## MnGaTaO6 in P42nm
r2SCAN+U results
max. atomic-sphere spin moment ms: 2.62 μB
E(best non-AM order) − E(best AM order): -6.7 meV per magnetic atom

## C6H12PN3 in R3m, No. 160
r2SCAN+rVV10 shifted to the HSE06 gap results
lowest photon energy with direct absorption coefficient α_dir ≥ 1 μm⁻¹: 5.23 eV
computed E_onset − Eg: 0.14 eV
lowest photon energy with direct absorption coefficient α_dir ≥ 10 μm⁻¹: 5.34 eV
absorption coefficient at 589 nm from direct transitions: 0.00 per μm
limiting efficiency of a 0.5-micrometre-thick solar cell based on the direct absorption spectrum: 0.0 %

## CuPtZn4 in C2/m, No. 12
r2SCAN results
minimum Cu–Zn interatomic distance: 2.62 angstrom
minimum Pt–Zn interatomic distance: 2.65 angstrom

## BaCaCuSb2 in Cmc21, No. 36
r2SCAN+rVV10 results
formation energy from the elements: -0.9 eV/atom

## Cl4MnZn in P2/m, No. 10
r2SCAN+U+rVV10 shifted to the HSE06 gap results
n∞: 1.85
optical dielectric constant: 3.41
index of refraction n for 589 nm light: 1.88
long-wavelength Δn: 0.050
Δn at 589 nm: 0.054
νd: 42

## As4MgZr3 in Cmmm, No. 65
r2SCAN results
Zr-4d N(EF) per eV per Zr atom: 0.85
As-4s N(EF) per eV per As atom: 0.007
As-4p N(EF) per eV per As atom: 0.12

## Ca2N3Ta in Cmc21, No. 36
r2SCAN results
formation energy from the elements: -1.4 eV/atom

## FeNi2 in C2/m, No. 12
r2SCAN results
formation energy from the elements: -0.1 eV/atom

## rock-salt MgSe in Fm-3m
r2SCAN shifted to the HSE06 gap results
n∞: 2.43
optical dielectric constant: 5.90
index of refraction n for 589 nm light: 2.55
νd: 16
lowest photon energy with direct absorption coefficient α_dir ≥ 1 μm⁻¹: 3.55 eV
computed E_onset − Eg: 0.90 eV
measured: refractive index = 2.48 (halite type, at 589 nm), electronic permittivity = 5.95 (rock-salt)

## Pu2CuSi2 in C2/m
r2SCAN results
Fermi-level DOS including spin-orbit effects: 0.83 per eV per atom

## Ag5Al2La in Immm, No. 71
r2SCAN results
ε2 at 3 eV excluding the intraband (Drude) term: 5.4
ε2 at 5 eV excluding the intraband (Drude) term: 5.9

## F6MoRbZn in Imma, No. 74
r2SCAN+U results
magnetic moment per atom: 0.3 Bohr magnetons per atom

## AlAu4LaMg2 in R-3m, No. 166
r2SCAN results
La 5d electron count per atom (filled states): 2.3
DOS-weighted average of E − EF over occupied La 5d states: -2.19 eV
La 4f electron count per atom (filled states): 0.2
DOS-weighted average of E − EF over occupied La 4f states: -2.27 eV
Au 5d electron count per atom (filled states): 9.7
DOS-weighted average of E − EF over occupied Au 5d states: -5.17 eV

## Co10LaZr in Pmmm, No. 47
r2SCAN results
worst-axis ρ0λ: 24.4 ×10⁻¹⁶ Ω m²
current spin polarisation P: 62 %

## LiGdPdSn in F-43m
r2SCAN results
formation energy from the elements: -0.8 eV/atom

## AgEuO4Ti in Pbcm, No. 57
r2SCAN results
ε2 at 0.5 eV excluding the intraband (Drude) term: 2.2
ε2 at 0.75 eV excluding the intraband (Drude) term: 2.6
ε2 at 1 eV excluding the intraband (Drude) term: 1.1
ε2 at 1.25 eV excluding the intraband (Drude) term: 1.1
ε2 at 1.5 eV excluding the intraband (Drude) term: 0.96
ε2 at 2 eV excluding the intraband (Drude) term: 0.89

## Fe2Ir5V in Fmm2, No. 42
r2SCAN results
V 3d electron count per atom (filled states): 3.9
DOS-weighted average of E − EF over occupied V 3d states: -2.39 eV
Fe 3d electron count per atom (filled states): 6.5
DOS-weighted average of E − EF over occupied Fe 3d states: -3.50 eV
Ir 5d electron count per atom (filled states): 7.9
DOS-weighted average of E − EF over occupied Ir 5d states: -3.76 eV

## Ga4In7 in P-6m2, No. 187
r2SCAN results
width of the hyperbolic region: 0.00 eV
mean imaginary part of the interband dielectric function from 800 to 2500 nm: 99

## LiO4PSr in P61, No. 169
r2SCAN results
Sr quadrupolar coupling constant CQ (absolute value): 40.1 MHz
highest-frequency Sr NQR line: 6.19 MHz
zz component of the P electric-field-gradient tensor in its principal axis system: -0.58 ×10²¹ V/m²
EFG asymmetry (P): 0.84

## In2SiSeS2 in P-1
r2SCAN+rVV10 results
∂Eg/∂p: -197 meV/GPa
computed band gap volume deformation potential: 3.85 eV
computed rate of change of the minimum vertical gap with the natural logarithm of volume: 3.67 eV
bulk modulus B: 19.5 GPa

## F2HK in R-3m, No. 166
r2SCAN + SOC results
valence-band spin splitting: 0.00 meV
valence-band spin-splitting strength αv: 0.00 eV Å
conduction-band spin splitting: 0.00 meV
spin-splitting coefficient α for conduction electrons: 0.00 eV Å

## TiBO3 in C2/c
HSE06 results
highest Ti on-site moment magnitude within atom-centered spheres: 0.74 μB

## NiTi5Zn4 in P4/mmm, No. 123
r2SCAN results
N(EF): 0.69 per eV per atom

## CrLuO2 in P2/c, No. 13
r2SCAN+U shifted to the HSE06 gap results
n∞: 2.97
optical dielectric constant: 8.83
index of refraction n for 589 nm light: 1.93
long-wavelength Δn: 1.335
Δn at 589 nm: 0.389
lowest photon energy with direct absorption coefficient α_dir ≥ 1 μm⁻¹: 1.15 eV